Simulation summary

| crystal | system | functional | remark | initial-state O 1s binding-energy shift (relative to its element's mean in the defect-free film) [eV] | initial-state O 1s binding-energy shift (relative to the same atom without the defect) [eV] |
|---|---|---|---|---|---|
| amorphous In-Ga oxide (In:Ga = 1:5) | O atom (bonded to 1 In and 2 Ga; 3.34 Å from the defect) at interstitial H (charge +1; as a hydroxyl; nearest metals Ga at 2.3 Å, In at 2.4 Å, Ga at 2.5 Å, In at 2.7 Å and Ga at 2.8 Å) | DFT-r2SCAN | not checked against measurements; a learned potential made the glass; without the cell's charged background, about 0.2 eV higher per unit of positive charge; with the core hole its sign may differ | -0.03 | 0.13 |
| amorphous In-Ga-Zn oxide (In:Ga:Zn = 4:1:1) | O atom (bonded to 1 In, 1 Ga and 1 Zn; 3.55 Å from the defect) at interstitial H (charge -1; as a hydroxyl; nearest metals In at 2.6 Å, In at 2.7 Å, In at 2.7 Å, In at 2.7 Å and In at 2.7 Å) | DFT-r2SCAN | not checked against measurements; a learned potential made the glass; the structure isn't a minimum in HSE06; it may ionize in a larger cell; metals trap two of the electrons, and in HSE06 such forms are almost never as stable as charge +1; without the cell's charged background, about 0.2 eV higher per unit of positive charge; with the core hole its sign may differ | 0.38 | 0.04 |
| amorphous In-Zn oxide (In:Zn = 2:1) | O atom (bonded to 3 In and 1 Zn; 3.03 Å from the defect) at interstitial H (charge -1; as a hydroxyl; nearest metals In at 2.4 Å, In at 2.7 Å, In at 2.7 Å, In at 3.3 Å and In at 3.4 Å) | DFT-r2SCAN | not checked against measurements; a learned potential made the glass; it may ionize in a larger cell; metals trap two of the electrons, and in HSE06 such forms are almost never as stable as charge +1; without the cell's charged background, about 0.2 eV higher per unit of positive charge; with the core hole its sign may differ | 0.20 | 0.07 |
| amorphous In2O3 | O atom (bonded to 3 In; 3.47 Å from the defect) at interstitial H (charge -1; as H on metal; nearest metals In at 1.7 Å, In at 2.2 Å, In at 2.6 Å, In at 2.8 Å and In at 2.9 Å) | DFT-r2SCAN | not checked against measurements; a learned potential made the glass; usually not the lowest form at this charge; without the cell's charged background, about 0.2 eV higher per unit of positive charge; with the core hole its sign may differ | -0.53 | -0.01 |